Simulation summary

At the DFT (r2SCAN) level, Ta₅NbN₃ (Cm, monoclinic) shows a mean density of states in a window of roughly ±0.4 eV centred on E_F of 0.345 states/eV per atom. As measured, bulk InSb (sphalerite, F-43m) has a band gap of 0.17 eV (300 K, direct). According to DFT (r2SCAN), an indium antimonide(110) slab (11.7 Å thick layer) has a computed minimum direct band gap of 0.775 eV. According to rSCAN, niobium replacing hafnium (Nb_Hf) in HfTiC₂ (R3̄m, rhombohedral) (Nb doping level: 25%) has a mean density of states in a window of roughly ±0.4 eV centred on E_F of 0.169 states/eV per atom. According to MACE-MPA-0 (machine-learned potential), a neutral vacant phosphorus site (Va_P) (next to 4 In) in InAlP₂ (P4̄m2, tetragonal) (-1% biaxial (001) strain, 32-atom supercell, elemental reference states) has an E_form of 1.58 eV. According to DFT (PBEsol), Fe3Ni (Fm-3m) has a B_0 of 207 GPa. According to MACE-MPA-0 (machine-learned potential), a PbSnTe₂(010) slab (C2/m, monoclinic) (11.5 Å thick layer) has an E_surf of 0.28 J/m^2. According to PET-MAD-S 1.6 (machine-learned potential), a TaSiC₂(101̄0) slab (P6₃mc, hexagonal) (13.9 Å thick layer) has an E_surf of 1.77 J/m^2. At the DFT (PBE) level, lithium replacing cadmium (Li_Cd) in cadmium aluminate (I4₁/amd, tetragonal) (1/4 substitution) shows a lattice parameter a of 5.931 Å, a lattice parameter c of 8.395 Å, an average distance from the dopant site to its 4 nearest neighbors of 2.017 Å and a ΔV_atom/V_atom of -3.027 %. According to rVV10, TeSe11 (C2) has a polycrystalline shear modulus in the Voigt-Reuss-Hill approximation of 14.56 GPa, an E_VRH of 36.90 GPa, a maximum zone-centre phonon frequency ω_max of the modelled cell of 212.3 cm^-1, an enthalpy of mixing ΔH_mix with respect to pure P3121 tellurium and P3121 selenium of 1.304 meV per atom and a Poisson's ratio (Voigt–Reuss–Hill average) of 0.267. According to DFT (PBE), a neutral As vacancy (site 6 of 7) in GaAl6As7 (Cm) (42-atom cell, from the pure elements) has an E_form of 3.94 eV. At the PBE0 level, Si₃Ge₅ (P4̄3m, cubic) (remark: doubtful: it includes the strain energy of another functional's geometry) shows an enthalpy of mixing ΔH_mix with respect to pure Fd3̄m germanium and Fd3̄m silicon of 15.51 meV per atom. According to DFT (PBE), ZrBe₅ (R32, rhombohedral) has a formation energy from the elements of 0.35 eV per atom.